DFT results

Compound	Symmetry	System	Theory	Remark	Result
PbZn3SeTe3	Amm2	-	DFT (PBEsol)	-	lowest optical phonon at the zone centre (negative if imaginary) -84.26 cm⁻¹
Ag3TlZrS4	No. 215	ε_biax = +1% in the (001) plane, all other strains zero	HSE06 hybrid DFT	doubtful	mean electron effective mass 0.65 m_e
NbPdSi	No. 62	(010)-plane biaxial strain: +2.4%	MS-B86bl	-	density of states within about 0.4 eV of the Fermi level 0.536 states/eV per atom
GaAl5P4As2	No. 8	(001)-plane biaxial strain: -2%	DFT (PBEsol)	-	volume 20.7 Å³/atom
Lu3CP	No. 63	-	HSE12	-	density of states within about 0.2 eV of the Fermi level 0.397 states/eV per atom
NbCu4	R-3m	-	DFT (PBEsol)	-	calculated band gap 0.00 eV
C8H12S4	No. 2	-	r²SCAN+D3(BJ)	-	calculated band gap 1.70 eV
Sr4ZnCdSi4O2S12	No. 81	uniaxial [100] strain of +3%	DFT (PBEsol)	-	energy relative to the unstrained cell 3.809 meV/atom; uniaxial stress, positive in tension 1.839 GPa